Calculated properties

## Zn2SO [P-4m2]
r²SCAN results
remark: doubtful: the cell and its end members may not have kept one structure
excess enthalpy over a mechanical mixture of F-43m ZnS and F-43m ZnO: 104.0 meV atom⁻¹